Computed values

## Mo4S7Se in #156, -4.5% (0001) biaxial strain
SevenNet-l3i5+D3(BJ) (machine-learned potential) results
energy relative to the unstrained cell: 67.54 meV/atom
mean in-plane stress, positive in tension: -14.64 GPa

## zinc lanthanum mercury selenide ZnLa4HgSe8 in #82, +1% (001) biaxial strain
PET-OMat-S (machine-learned potential) results
energy relative to the unstrained cell: 1.181 meV/atom
mean in-plane stress, positive in tension: 0.591 GPa

## lithium tungsten oxide Li2W2O7 in #2, +2% (001) biaxial strain
optB88-vdW results
energy relative to the unstrained cell: 3.542 meV/atom
mean in-plane stress, positive in tension: 2.364 GPa

## intermetallic Ni2In3 in #164, +1.5% (11-20) biaxial strain, out-of-plane dimension fixed
MACE-MPA-0 (machine-learned potential) results
energy relative to the unstrained cell: 5.130 meV/atom
mean in-plane stress, positive in tension: 2.874 GPa

## strontium scandium tantalum oxide Sr2ScTaO6 in #38, under +3.6% shear between [001] and [100]
SevenNet-l3i5 (machine-learned potential) results
energy relative to the unstrained cell: 3.616 meV/atom
shear stress: 2.344 GPa

## barium titanium tin oxide Ba3Ti2SnO9 in #25, -0.8% strain applied along the [100] axis
rigid-ion Morse (force field) results
remark: doubtful
energy relative to the unstrained cell: 0.451 meV/atom
uniaxial stress, positive in tension: -1.359 GPa

## hafnium zirconium tin sulfide HfZrSnS6 in #156, +2.25% (0001) biaxial strain, out-of-plane dimension fixed
PBE+D3(BJ) results
energy relative to the unstrained cell: 10.68 meV/atom
mean in-plane stress, positive in tension: 3.411 GPa

## W4S5Te3 in #156, +2% strain applied along the [1-100] axis
SevenNet-0+D3(BJ) (machine-learned potential) results
energy relative to the unstrained cell: 2.041 meV/atom
uniaxial stress, positive in tension: 1.676 GPa

## TiSi3C4 in P3m1, -4.5% uniaxial strain along [11-20], other dimensions held
PET-OMAD-S (machine-learned potential) results
energy relative to the unstrained cell: 29.03 meV/atom
uniaxial stress, positive in tension: -19.67 GPa

## Pb2SnSeTe2 in Cm, -1.5% biaxial strain in the (100) plane
MACE-MPA-0 (machine-learned potential) results
energy relative to the unstrained cell: 2.262 meV/atom
mean in-plane stress, positive in tension: -0.740 GPa

## tin silicide SnSi3 in #164, -1.5% (10-10) biaxial strain
PBEsol results
energy relative to the unstrained cell: 5.108 meV/atom
mean in-plane stress, positive in tension: -2.470 GPa

## W2MoSi4Ge2 in #5, -3.6% (001) biaxial strain, out-of-plane dimension fixed
PET-OMAD-S (machine-learned potential) results
energy relative to the unstrained cell: 58.37 meV/atom
mean in-plane stress, positive in tension: -20.93 GPa